Task: estimate the r²SCAN result for clinohedrite (CaZnSiO4·H2O) (remark: signs depend on the cell's orientation).
Answer: piezoelectric modulus d31 0.7 pC/N, piezoelectric modulus d32 -2.6 pC/N, piezoelectric modulus d33 2.7 pC/N and piezoelectric modulus d35 -1.0 pC/N

Q: What does r²SCAN give for ordered CaTiGe0.25Si0.75O5 in P1, triclinic (remark: signs depend on the cell's orientation)?
A: The piezoelectric modulus d31 is -0.6 pC/N, the piezoelectric modulus d32 is 0.2 pC/N, the piezoelectric modulus d33 is 0.2 pC/N, the piezoelectric modulus d34 is 0.0 pC/N, the piezoelectric modulus d35 is -0.2 pC/N and the piezoelectric modulus d36 is 0.4 pC/N.

Task: estimate the r2SCAN+U and HSE06 result for SrCo2V2O8 in I41cd (remark: signs depend on the cell's orientation).
Answer: piezoelectric modulus d15 -6.7 pC/N, piezoelectric modulus d31 0.0 pC/N and piezoelectric modulus d33 -4.3 pC/N

Q: What does r2SCAN and PBEsol+U give for AgCrS2 in R3m (remark: signs depend on the cell's orientation)?
A: The piezoelectric modulus d15 is -9.5 pC/N, the piezoelectric modulus d22 is -4.0 pC/N, the piezoelectric modulus d31 is 0.6 pC/N and the piezoelectric modulus d33 is -2.4 pC/N.

Q: What does r²SCAN give for CaAl2As2O7 in R32 (remark: signs depend on the cell's orientation)?
A: The piezoelectric modulus d11 is 2.8 pC/N and the piezoelectric modulus d14 is 0.1 pC/N.

Task: estimate the r2SCAN+rVV10 and r2SCAN result for CdZnTe2 in I-42d (remark: signs depend on the cell's orientation).
Answer: piezoelectric modulus d14 1.6 pC/N and piezoelectric modulus d36 1.0 pC/N

Q: What does r2SCAN+rVV10 and r2SCAN give for HgAg2GeTe2S2 in C2, monoclinic (remark: signs depend on the cell's orientation)?
A: The piezoelectric modulus d34 is -14.5 pC/N and the piezoelectric modulus d36 is 18.0 pC/N.

Q: What does r2SCAN+rVV10 and r2SCAN give for AgIn5S8 in P-42m (remark: signs depend on the cell's orientation)?
A: The piezoelectric modulus d14 is -16.8 pC/N and the piezoelectric modulus d36 is -10.4 pC/N.

Task: estimate the r²SCAN result for Sr4Sb6O19 in I23, cubic (remark: signs depend on the cell's orientation).
Answer: piezoelectric modulus d14 -8.8 pC/N

Task: estimate the r2SCAN+U and HSE06 result for Nb2NiO6 in P321, trigonal (remark: signs depend on the cell's orientation).
Answer: piezoelectric modulus d11 0.1 pC/N and piezoelectric modulus d14 8.6 pC/N

Task: estimate the r2SCAN+rVV10 and r2SCAN result for ordered YAgTe1.5Se0.5 in Cm, monoclinic (remark: signs depend on the cell's orientation).
Answer: piezoelectric modulus d31 5.2 pC/N, piezoelectric modulus d32 -7.1 pC/N, piezoelectric modulus d33 1.0 pC/N and piezoelectric modulus d35 -1.3 pC/N

Task: estimate the r²SCAN result for GaAlP2 in I-42d (remark: signs depend on the cell's orientation).
Answer: piezoelectric modulus d14 -0.9 pC/N and piezoelectric modulus d36 -0.9 pC/N